Computed values

compound; symmetry; system; functional; result
CdI2-type GeI2; P-3m1; -0.75% biaxial strain in the (0001) plane; r2SCAN+rVV10; "energy relative to the unstrained cell 0.634 meV/atom; mean in-plane stress, positive in tension -0.391 GPa"
CaLaAlSi; Amm2; -; PET-OMat-S (machine-learned potential); volume 27 Å³/atom